{"compound": "MgPd5P (magnesium palladium phosphide)", "space_group": "P4/mmm", "system": "(001) single crystal, in-plane transport perpendicular to [100], fully diffuse surface scattering (p = 0)", "method": "r2SCAN + a Boltzmann size-effect model", "remark": "not checked against measurements; its bulk resistivity comes from a calculation that missed its lab check", "295 K resistivity of a square nanowire, 5 nm × 5 nm cross-section [μΩ-cm]": 44.5, "295 K resistivity of a square nanowire, 10 nm × 10 nm cross-section [μΩ-cm]": 28.7, "295 K resistivity of a square nanowire, 20 nm × 20 nm cross-section [μΩ-cm]": 20.5}
{"compound": "reaction 7/4 TiI4(g) + 1/2 Si2Cl6(g) + 7/2 H2(g) → TiSi(s) + 3/4 TiCl4(g) + 7 HI(g)", "method": "optB88-vdW//rev-vdW-DF2", "remark": "this method missed its lab check, putting depositions too far uphill", "electronic energy change of the reaction, ΔE [eV]": 5.37, "reaction free energy at 200 °C with each gas at 1 bar [eV]": 3.75, "reaction free energy at 300 °C with each gas at 1 bar [eV]": 3.46, "reaction free energy at 400 °C with each gas at 1 bar [eV]": 3.18}
{"compound": "amorphous ternary oxide containing indium and zinc in a mole ratio of 1 to 1", "system": "O atom (bonded to 1 In and 2 Zn; 3.49 Å from the defect) at interstitial H (charge -1; as a hydroxyl; nearest metals Zn at 2.5 Å, Zn at 2.6 Å, Zn at 2.7 Å, In at 2.8 Å and Zn at 3.0 Å)", "method": "LAK on r2SCAN geometries", "remark": "such values missed their lab check; a learned potential made the glass; it may ionize in a larger cell; metals trap two of the electrons, and in HSE06 such forms are almost never as stable as charge +1; includes a lasting rearrangement of the glass", "¹⁷O NMR quadrupolar coupling parameter C_Q [MHz]": 5.19}
{"compound": "InGaZnO4 in the amorphous phase", "system": "In atom (neighbours O at 2.13, 2.14, 2.19, 2.27, 2.30 and 2.34 Å; nearest metal Zn at 3.09 Å; 4.17 Å from the defect) at interstitial H (charge 0; as H on metal; nearest metals Zn at 1.6 Å, In at 2.0 Å, Zn at 2.5 Å, Zn at 2.7 Å and Ga at 3.0 Å)", "method": "r2SCAN meta-GGA", "remark": "a learned potential made the glass; the structure isn't a minimum in HSE06; this method's Ga and In couplings were 30 to 70% too small in two measured radicals; the isotropic part lacks core polarization; this form is never the stable one in HSE06", "isotropic hyperfine constant A_iso of ¹¹⁵In [MHz]": -20.6, "¹¹⁵In HFCC (smallest-magnitude principal component) [MHz]": -19.4, "principal hyperfine parameter Aii of ¹¹⁵In (second largest in magnitude) [MHz]": -20.8, "¹¹⁵In A-tensor principal value (largest by absolute value) [MHz]": -21.7}